Calculated properties

RPBE//rev-vdW-DF2 predicts that SiHOC(CH3)(CHC(CH3)(O))* → acac* + SiH* on Mo(321) (acac: acetylacetonate) (remark: not checked against measurements) has an energy change of the surface reaction, each species adsorbed on its own of -0.47 eV.
rev-vdW-DF2 predicts that CH3CH* + O* → CH3C* + OH* on Ru(0001) (remark: not checked against measurements) has an energy change of the surface reaction, each species adsorbed on its own of 0.00 eV.